Calculated properties

Q: What does DFT-PBEsol give for Zr4N (space group #221) (remark: without LO-TO splitting)?
A: The ω_max(Γ) is 494 cm⁻¹.

Task: estimate the MACE-MPA-0 (machine-learned potential) result for TiTaNiSi3 (space group #38) (remark: without LO-TO splitting).
Answer: ω_max(Γ) 419 cm⁻¹

Q: What does DFT-PBEsol give for CoNi2Ga (space group #123) (remark: without LO-TO splitting)?
A: The ω_max(Γ) is 286 cm⁻¹.

Q: What does PET-OMat-S (machine-learned potential) give for MgCd2HgSe4 (space group #156) (remark: without LO-TO splitting)?
A: The ω_max(Γ) is 273 cm⁻¹.